Simulation summary

CuAlCl4 (P-42c) | r²SCAN | static dielectric constant κ 4
Na2NbWO5N (Pc) | r²SCAN | static dielectric constant κ 51
Ba2SrSc2O6 (I4/mmm) | r²SCAN | static dielectric constant κ 18
Ac2AsO4(N3) (P-1) | r²SCAN+rVV10 | static dielectric constant κ 12
Na2O (Fm-3m) | r²SCAN | static dielectric constant κ 6 [lab value: static permittivity 15 (at 450 MHz)]
LaPtSb (F-43m) | r²SCAN | static dielectric constant κ 21
zinc-blende GaP | r²SCAN | static dielectric constant κ 11 [lab value: static permittivity 11.1 (zincblende, 298 K)]
Y2Ti3WO12 (P2_1/c) | r²SCAN | static dielectric constant κ 54
TlBaSe2 (I-42m) | r²SCAN+rVV10 | static dielectric constant κ 25
Bi(BF4)F2 (P2_1) | r²SCAN+rVV10 | static dielectric constant κ 12
Ba2ZrTiO6 (Fm-3m) | r²SCAN | static dielectric constant κ 130
Si2B2O7 (P1) | r²SCAN+rVV10 | static dielectric constant κ 4
Li4NCl (R-3m) | r²SCAN | static dielectric constant κ 9
AgBiS2 (R-3m) | r²SCAN | static dielectric constant κ 88
Zn2(TeO3)Br2 (Pccn) | r²SCAN+rVV10 | static dielectric constant κ 8
BaMg3S4 (Pm) | r²SCAN | static dielectric constant κ 7
Cs2KSc3Hf2S10 (Cm) | r²SCAN+rVV10 | static dielectric constant κ 14
LiPaP2 (P2_1/c) | r²SCAN+rVV10 | static dielectric constant κ 46
α-NaAlO2 (R-3m) | r²SCAN | static dielectric constant κ 8
Rb4Ta3SbO12 (R3m) | r²SCAN | static dielectric constant κ 69
Tc5ZnGa3Si6 (Cm) | r²SCAN | static dielectric constant κ 46
Li2BaGeSe4 (I-42m) | r²SCAN | static dielectric constant κ 9
V2O5 (Cc) | r²SCAN | static dielectric constant κ 25 [lab value: V2O5 (Pmmn): static permittivity 13.8]
BiAsTeS2 (R3m) | r²SCAN+rVV10 | static dielectric constant κ 106